Simulation summary

compound, symmetry, method, remark, mixing energy relative to BaZn₂O₃ and BaCd₂O₃ in the Immm structure [meV per atom]
monoclinic Cd₃ZnBa₂O₆, C2, GGA-PBEsol, doubtful: the cell and its end members may not have kept one structure, 13.90